Computed values

We ran LDA on Rb2SrCdAs2 (P-4m2, no. 115) and found that its ΔEf is -0.73 eV atom⁻¹.
We ran LDA on RuPt (Pmma, no. 51) (remark: doubtful: it includes the strain energy of another functional's geometry) and found that its ΔEf is 0.11 eV atom⁻¹.
We ran r2SCAN on InGa3Sb2As2 (Amm2, no. 38) and found that its ΔEf is -0.29 eV atom⁻¹.
When SrCaRuH6 (F-43m) is calculated with PBEsol, the ΔEf is -0.65 eV atom⁻¹.